DFT results

rev-vdW-DF2 gives the reaction Zr(C2H5)CpCl2* + H* → ZrCpCl2* + C2H6* on Al-terminated D023-ZrAl3(110) (remark: the barrier may be far too high, as the path may not begin at the reactant's lowest pose; the path may not begin at the reactant's pose) a Zr-C distance in the transition state (breaking bond) of 2.53 Å, a C-H distance in the transition state (forming bond) of 1.53 Å, a magnitude of the transition state's imaginary frequency (rigid slab) of 852 cm-1, a net Bader charge on the adsorbate in the transition state of -1.17 e and a zero-point correction to the forward barrier of 0.02 eV.